DFT results

| formula | system | method | remark | result |
|---|---|---|---|---|
| hexagonal gallium nitride | Mg_Ga-Mg_Ga associate, charge -1, spin 1/2, about Cs symmetry, nucleus: N with 2 Ga at 1.93 Å and 2 Mg at 2.10 to 2.14 Å, with the most spin | HSE06 | - | site-projected net spin of p character (PAW sphere) 0.469 electrons |
| layered hexagonal (held flat) ZnS with Mg on 33.3% of the cation sites | stress-free, one quasi-random Zn32Mg16S48 cell | r2SCAN+rVV10 | not checked against measurements | lattice parameter a 4.057 Å; c-axis lattice parameter 5.577 Å |
| In-Ga-Zn oxide (amorphous, 3:2:1 metal atomic ratio) | O atom (bonded to 2 In and 1 Ga; 2.75 Å from the defect) at an O vacancy with one H 2.0 Å away (charge -1; as H on metal; the missing O was bonded to 3 In and 1 Ga; the metals nearest to the vacant site are Ga at 1.8 Å, In at 1.8 Å, In at 2.2 Å, In at 2.4 Å and Ga at 3.8 Å) | r2SCAN | such values missed their lab check; a learned potential made the glass; it may ionize in a larger cell; metals trap two of the electrons, and in HSE06 such forms are almost never as stable as charge +1 | C_Q(¹⁷O) 4.97 MHz; EFG tensor asymmetry 0.23 |
| Mo(110) surface with θ_O = 0.5 ML in threefold hollow sites and (2×1) order | one impact of a neutral 25 eV Kr atom, θ = 0°, aim point 0.1 Å from the topmost Mo atom, impact parameters 1.77 Å to O at 1.1 Å above the top and 1.78 Å to O at 1.1 Å above the top, T = 0 K, depth positive below the host's topmost atom and negative above | r2SCAN molecular dynamics | one trajectory, not a mean | projectile depth at 63.2 fs -1.62 Å; projectile depth at 87.2 fs -1.96 Å; projectile depth at 111.2 fs -2.39 Å; projectile depth at 135.2 fs -2.86 Å; projectile depth at 183.2 fs -3.90 Å; projectile depth at 207.2 fs -4.43 Å |